When Al2TaNbS8 (space group C2) is calculated with revPBE, the conduction-band effective mass is 0.78 m_e. When FePb2TaO6 (space group Pmma) is calculated with DFT (LDA) (remark: not the ground state; doubtful: it includes the strain energy of another functional's geometry), the ΔE relative to the C2/m configuration is 4.939 meV atom⁻¹.